{"compound": "Fe4Rh", "space_group": "#12", "method": "DFT-r2SCAN", "plasma energy ħω_p [eV]": 5.71, "root-mean-square Fermi velocity [×10⁵ m/s]": 6.10, "bulk resistivity × electron mean free path [×10⁻¹⁶ Ω m²]": 10.8, "smallest principal plasma frequency [eV]": 5.62, "ωp,max [eV]": 5.89, "ρλ product along the best axis [×10⁻¹⁶ Ω m²]": 10.1}
{"compound": "Ca2Cu2Zn", "space_group": "#15", "method": "DFT-r2SCAN", "Im ε_inter at ħω = 3 eV": 4.4, "Im ε_inter at ħω = 5 eV": 4.1}
{"compound": "LiScPu2S4", "space_group": "#10", "method": "DFT-r2SCAN", "ΔEf [eV atom⁻¹]": -2.06}
{"compound": "Cu2TeSe3", "space_group": "#9", "method": "DFT-r2SCAN", "bulk-to-shear modulus ratio": 2.39, "compressional wave velocity [km s⁻¹]": 3.42, "shear-wave speed cs [km s⁻¹]": 1.77, "mean sound velocity vm [km s⁻¹]": 1.98, "Debye temperature [K]": 207, "minimum lattice contribution to the thermal conductivity [W/(m K)]": 0.47}
{"compound": "Hf3CoRu2", "space_group": "#123", "method": "DFT-r2SCAN", "bulk resistivity times mean free path along the axis where the product is largest [×10⁻¹⁶ Ω m²]": 17.8, "transport spin polarization [%]": 20}
{"compound": "LiTl2Pu3O12", "space_group": "#12", "method": "r2SCAN+U", "average QTAIM charge of Li [e]": 0.92, "average QTAIM charge of Tl [e]": 0.86, "average QTAIM charge of Pu [e]": 2.81, "average QTAIM charge of O [e]": -0.92}
{"compound": "La4RuPt", "space_group": "#15", "method": "DFT-r2SCAN", "Pt 5d PDOS per atom integrated over occupied states": 8.8, "barycentre of the filled part of the Pt 5d band referenced to the Fermi energy [eV]": -3.83}
{"compound": "La2MgN2Cl2", "space_group": "#139", "method": "DFT-r2SCAN", "DOS effective mass md* of the conduction band [m0]": 1.1, "electron effective density of states (Nc) at 300 K [cm^-3]": 2.9e+19, "CB1–CB2 separation [eV]": 0.22, "hole effective mass mp* [m0]": 1.0, "valence band DOS mass [m0]": 2.4, "effective DOS Nv (T = 300 K) [cm^-3]": 9.2e+19}